First-principles data

G0W0 with the Bethe-Salpeter equation (from r²SCAN) predicts that Nb2O5 (C2) has an energy of the lowest direct exciton by G0W0 and the Bethe-Salpeter equation of 3.29 eV and a calculated binding energy of the exciton that the optical gap counts of 0.45 eV. G0W0 with the Bethe-Salpeter equation (from r²SCAN) predicts that GeSiS4 (I-4) has an energy of the lowest direct exciton by G0W0 and the Bethe-Salpeter equation of 3.86 eV and a calculated binding energy of the exciton that the optical gap counts of 0.54 eV. G0W0 with the Bethe-Salpeter equation (from r²SCAN) gives BeB2O4 (#122) an energy of the lowest direct exciton by G0W0 and the Bethe-Salpeter equation of 10.16 eV and a calculated binding energy of the exciton that the optical gap counts of 1.14 eV. G0W0 with the Bethe-Salpeter equation (from r²SCAN) gives M-yttrium niobate an energy of the lowest direct exciton by G0W0 and the Bethe-Salpeter equation of 4.95 eV and a calculated binding energy of the exciton that the optical gap counts of 0.94 eV. G0W0 with the Bethe-Salpeter equation (from r²SCAN) gives C14H6N6Se (P-1) an energy of the lowest direct exciton by G0W0 and the Bethe-Salpeter equation of 0.99 eV and a calculated binding energy of the exciton that the optical gap counts of 0.50 eV.